Computed values

crystal, symmetry, theory, incompressibility [GPa]
Hg5S3Se2, R3m, PET-MAD-S 1.6 (machine-learned potential), 50